Computed values

formula, symmetry, system, method, remark, result
aqueous cleavage of the Si-P bond of SiH2(OH)-PH2 (a cluster model of phosphorus-doped silicon) by water (helped by H3PO4), -, "with 3 extra explicit water molecules and 1 M etchant, via an associative route", r2SCAN-D4/SMD//B3LYP-D4, this method missed its lab check, "G_rel of the reactant complex (RC) at 25 °C, with the infinitely separated reactants set to zero 12.3 kJ mol⁻¹; TS1 free energy relative to the separate reactants at 25 °C (2 H transfers) 57.0 kJ mol⁻¹; Gibbs energy at 25 °C of intermediate 1 (bond not yet cleaved) with respect to the infinitely separated reactants 50.1 kJ mol⁻¹; ΔG‡(TS2) with respect to the separated reactants for Si–O bond formation at 25 °C 67.1 kJ mol⁻¹; relative free energy at 25 °C of the adduct formed as the second intermediate, with the sum of the isolated reactants set to zero 31.9 kJ mol⁻¹; relative Gibbs energy of the post-reaction complex (25 °C, separated reactants as zero) -48.9 kJ mol⁻¹"
orthorhombic Pmc2₁ MgZnO₂ with H at 1.3×10²¹ cm⁻³ on 3.12% of O sites, -, "ordered alloy, periodic array of neutral dopants, site beside 2 Mg and 2 Zn, at the undoped r2SCAN lattice, site symmetry m, no spin-orbit coupling", HSE06 on r2SCAN geometries, "not checked against measurements; another form is close in energy, and other methods may prefer it", "energy shift of the top of the valence band on doping, with the cores of the host atoms lined up -0.060 eV; Bloch spectral weight of the VB edge 88 %; H character at the top of the valence band 0.0 %; ΔEC on doping (host-core aligned) 0.043 eV; spectral weight retained by the conduction band edge 95 %; projection of the CBM state onto H 2.7 %"
CH₃NC(CH₃)NCH₂ adspecies on the Al termination of NiAl(100), -, -, detailed balance with unit sticking on optB88-vdW//rev-vdW-DF2, the same calculation in rev-vdW-DF2 missed its lab check on binding energies, "desorption rate constant at 200 °C, log10(k/s⁻¹) -25.7; desorption rate constant at 300 °C, log10(k/s⁻¹) -17.8; desorption rate constant at 400 °C, log10(k/s⁻¹) -12.3"
α-cristobalite SiO₂(101) slab with single (Q3) silanols at a coverage of 4.9 nm⁻², -, "O atom (in C4H10BO2; bonded to B and C; one of 2 alike) of the adsorbed product of the step O-H* + B(OEt)3 → O-B(OEt)2* + EtOH, adsorbate coverage of 0.61 per nm²", HSE06 ΔSCF on r2SCAN+rVV10 geometries, not checked against measurements; the product may have lower forms, core-level O 1s binding-energy shift (relative to O bonded to B and C in gaseous B(OEt)3) 0.10 eV
amorphous In-Ga-Zn oxide (In:Ga:Zn = 5:1:3), -, "In atom (bonded to 5 O; 3.99 Å from the defect) at interstitial H (charge -1; as H on metal; nearest metals In at 2.0 Å, In at 2.0 Å, Zn at 2.6 Å, Zn at 3.0 Å and Ga at 3.2 Å)", LAK on r2SCAN geometries, "such values missed their lab check, which had only other elements; a learned potential made the glass; usually not the lowest form at this charge; the sign means little, as η is near 1", ¹¹⁵In C_Q 108 MHz
H:Si₀.₅Ge₀.₅(100)-2×1 with one terminal H on each of the two atoms of every dimer, -, "recoil ejection of Ge from the surface, kick along the outward normal to Ge, 3 Ge-Ge and 1 Ge-Si bonds to the surface, 2.66 Å below the highest atom, 1.22 nm² cell at 0 K, one trajectory at 11.21 eV recoil", r2SCAN molecular dynamics, -, "maximum attractive force on the departing Ge atom 4.40 eV/Å; Ge height change z − z0 at the peak restoring force 0.70 Å; polar angle of the outgoing velocity as the Ge comes free 36 deg; lateral kinetic energy of the Ge atom as it clears the surface 0.26 eV; E_kin of the slab at the instant the ejected Ge clears the surface 1.20 eV; max atomic displacement (slab atoms, at the time of Ge escape) 1.67 Å"
Ga₂O₃ (amorphous), -, "O atom (bonded to 3 Ga; to 4 Ga without the defect; 2.87 Å from the defect) at an O vacancy with one H 2.9 Å away (charge -1; as H on metal; the missing O was bonded to 3 Ga; the metals nearest to the vacant site are Ga at 1.3 Å, Ga at 1.6 Å, Ga at 2.6 Å, Ga at 3.5 Å and Ga at 3.5 Å)", DFT-r2SCAN, "not checked against measurements; a learned potential made the glass; metals trap two of the electrons; without the cell's charged background, about 0.2 eV higher per unit of positive charge; with the core hole its sign may differ", initial-state O 1s core-level binding energy shift relative to the O average in the defect-free film -0.17 eV; initial-state ΔBE(O 1s) vs. the same atom without the defect -0.71 eV
cubic Al₃Sc, "Pm3̄m, #221", "Ta randomly substituted for Sc, Sc-site fraction 12%, overall site fraction 2.9/100, no phonons, direction-averaged", r2SCAN + Kubo-Greenwood on PBEsol geometries, -, residual resistivity ρ0 13.9 μΩ·cm; ratio of residual resistivity ρ0 to defect content 4.8 μΩ cm per % of sites
zero-bias junction of FE Hf₀.₅Zr₀.₅O₂(001) (Pca2_1) with Ti-terminated TiB₂(0001) on both sides, -, "8 cation planes thick, ordered alloy, AlB2-type TiB2 strained to fit the film, abrupt single-domain model, polarization counted from cubic fluorite, polarized from bottom to top, with one O moved from the film's outermost layer into the electrode at the bottom interface, one per 79 Å², neutral cell, planes counted from the interface that the polarization points away from", r2SCAN+rVV10, not checked against measurements, "band shift due to the defect at cation plane 7, relative to EF 0.01 eV; band shift due to the defect at cation plane 8, relative to EF 0.01 eV"
COOH adsorbed on Mo(110) precovered with 2.3 (EtCp) per nm², -, 1.75 nm² cell, rev-vdW-DF2, -, Bader charge on the adsorbate (net) -0.97 e; work function shift upon adsorption 0.10 eV; highest harmonic vibrational frequency of the adsorbate 3565 cm^-1
rhombohedral Sb₂Te₃, "R3̄m, #166", "tetradymite structure, uniaxial tension along [101̄0], other stresses relaxed", optB88-vdW, the same calculation in r2SCAN+rVV10 missed its lab check; in r2SCAN+rVV10 an instability sets in before the peak, ideal strength in tension (first peak of the true stress vs. strain curve) 5.63 GPa
rutile TiO2 with 1 La for Ti and 1 P for Ti in 16 formula units, -, "lowest arrangement found, stress-free, space group P1, the ideal rutile cell's axes a ≤ b", r2SCAN+rVV10, "this method missed its lab check; the rutile cell is partly reconstructed; the rutile cell can't hold a distortion that may lower it; the cell is polar, so this may be a frozen ferroelectric's response; undoped rutile TiO2 comes out much too soft", "soft-mode frequency along the a axis 46 cm^-1; frequency of the soft mode polarized along b 46 cm^-1; polar soft-mode frequency ωSM along c 83 cm^-1; soft-mode fraction of the ionic dielectric constant along a 0.18; soft-mode fraction of the ionic dielectric tensor component ε_ion,bb 0.19; soft-mode dielectric strength normalised to the sum over all polar phonons (E ∥ c) 0.14"
amorphous In₃GaZn₂O₈ with an amorphous Al₂O₃ overlayer, -, O atom (bonded to 1 H at 0.99 Å and 2 Al at 1.79 to 1.86 Å; bonded to the added H; 0.4 Å into the amorphous In3GaZn2O8 from the interface) at C on O's site with added H (charge +7; 0.6 Å into the amorphous In3GaZn2O8 from the interface) in a stack, r2SCAN ΔSCF on HSE06 geometries, atoms' shifts narrowly missed their lab check; one small model of the interface; includes a wider rearrangement of the stack; an unsure alignment; atoms move off their sites, "ΔBE (O 1s, same atom, with defect minus without) 2.24 eV"
Si, -, "Au_Si–S_Si center, total spin moment of 1 μB in the 0 charge state and 0 μB in the -1 charge state", HISS, such values missed their lab check, "vertical photoluminescence energy for electron capture at charge 0 0.09 eV; vertical photoionization energy for electron emission from charge state -1 0.39 eV; vertical photoluminescence energy for hole capture at charge -1 1.03 eV; vertical optical ionization energy, hole to the valence band, initial charge state 0 1.33 eV"
"HF₂⁻ cleavage of Si-C in SiF₃-C₆H₅(aq), a cluster model of a low-κ film as made or after plasma", -, "with 3 extra explicit water molecules and 1 M etchant, via an associative route", r2SCAN-D4/SMD//B3LYP-D4, this method missed its lab check, ΔG‡ at 25 °C (maximum rise in G from the reactants or any prior minimum) 68.6 kJ mol⁻¹; lg(k/s⁻¹) per bond from Eyring theory at 25 °C and c(etchant) = 1 mol/L 0.8
reaction Ir(MeCp)(cod)* + O* → Ir(cyclo[CCH2CH2CHCHCH2CH2CH])(MeCp)* + OH* on Ir(111) precovered with 7.4 O per nm², -, "1.61 nm² cell, cod: 1,5-cyclooctadiene", optB88-vdW//rev-vdW-DF2, the same calculation in rev-vdW-DF2 missed its lab check on clean surfaces' barriers; it binds differently on the clean surface; the clean surface's cell may differ in width, "change in transition-state energy from the clean surface, with both energies relative to the gas 0.78 eV"